Calculations on the (110) surface of SiO2 [Pm-3m] with r²SCAN yield a surface energy γ of 0.81 J m⁻². When SiO2 (amorphous) is measured, the mean surface energy is 0.26 J/m² (296 K, total surface energy, anhydrous, heat of solution).
With r²SCAN+rVV10, we obtain for the (001) surface of Sc2Te [C2/m] a surface energy γ of 0.79 J m⁻².
With r²SCAN, we obtain for the A15 Nb₃Te(211) surface a surface energy γ of 1.76 J m⁻².
With r²SCAN+U+rVV10, we obtain for the (31-4) surface of CuMn2O5 [C2/c] a surface energy γ of 1.42 J m⁻².
With r²SCAN+rVV10, we obtain for the orthorhombic SSbSc₃(103) surface [#62] a surface energy γ of 1.29 J m⁻².
Calculations on the tetragonal BPSi₂(101) surface [#122] with r²SCAN (remark: may be polar) yield a surface energy γ of 1.73 J m⁻².
With r²SCAN, we obtain for the orthorhombic Mo₂Si₅Ti₄(101) surface [#72] a surface energy γ of 2.17 J m⁻².
With r²SCAN, we obtain for the rhombohedral Ca₇GeO₃₈Ta₁₂(101̄1) surface [#146] a surface energy γ of 0.83 J m⁻².
Calculations on the (0001) surface of TaCo3 [R-3m] with r²SCAN yield a surface energy γ of 2.51 J m⁻².
Calculations on the orthorhombic Ho₂InNi(010) surface [#63] (no spin) with r²SCAN yield a surface energy γ of 1.17 J m⁻².
With r²SCAN+U+rVV10, we obtain for the triclinic O₄TiV₂(011) surface [#2] a surface energy γ of 1.59 J m⁻².
With r²SCAN, we obtain for the L10 PtZn(100) surface a surface energy γ of 1.81 J m⁻².
With r²SCAN+rVV10, we obtain for the rhombohedral KPtSb₂(011̄8) surface [#160] a surface energy γ of 0.59 J m⁻².
Calculations on the orthorhombic InSi₂Y₆(110) surface [#71] with r²SCAN yield a surface energy γ of 1.15 J m⁻².
With r²SCAN, we obtain for the tetragonal Ca₇MgO₂₄Ti₈(211) surface [#119] a surface energy γ of 1.20 J m⁻².
With r²SCAN, we obtain for the tetragonal Al₄LaMg₈(211) surface [#139] a surface energy γ of 0.89 J m⁻².
Calculations on the orthorhombic Cu₅Ga₃La₂(211) surface [#72] with r²SCAN yield a surface energy γ of 1.18 J m⁻².
With r²SCAN+rVV10, we obtain for the rhombohedral AuPd(0001) surface [#166] a surface energy γ of 1.63 J m⁻².
Calculations on the (101) surface of GdPd2Si2 [I4/mmm] with r²SCAN yield a surface energy γ of 1.63 J m⁻².
With r²SCAN, we obtain for the (121) surface of SnGe3O8 [Immm] a surface energy γ of 1.27 J m⁻².
With r²SCAN, we obtain for the tetragonal Mg₂O₄Ti(210) surface [#91] a surface energy γ of 1.50 J m⁻².
Calculations on the CSTi₂ MAX phase(101̄1) surface with r²SCAN yield a surface energy γ of 2.05 J m⁻².
Calculations on the cubic Al₂Pd(311) surface [#225] with r²SCAN yield a surface energy γ of 1.33 J m⁻².
With r²SCAN, we obtain for the (311) surface of LiThCu4 [F-43m] a surface energy γ of 1.38 J m⁻².
Calculations on the C54 Si₂Ti(101) surface [#70] with PBEsol yield a surface energy γ of 2.21 J m⁻².
Calculations on the orthorhombic BaRh₃Si₂(101) surface [#74] with r²SCAN yield a surface energy γ of 1.28 J m⁻².
Calculations on the (210) surface of Co2ZnSi [Fm-3m] (no spin) with PBEsol yield a surface energy γ of 2.33 J m⁻².
Calculations on the orthorhombic Mg₃SeTe₂(010) surface [#36] with r²SCAN+rVV10 yield a surface energy γ of 0.48 J m⁻².
Calculations on the (01-11) surface of FeVTe2 [P-3m1] with r²SCAN yield a surface energy γ of 0.36 J m⁻².
Calculations on the rhombohedral CN₃Sc₈(011̄2) surface [#166] with r²SCAN+rVV10 yield a surface energy γ of 1.46 J m⁻².
With r²SCAN, we obtain for the tetragonal Al₂₄SbTi₇(212) surface [#123] a surface energy γ of 1.47 J m⁻².
Calculations on the trigonal Ag₂Pd₇(0001) surface [#162] with r²SCAN+rVV10 yield a surface energy γ of 1.68 J m⁻².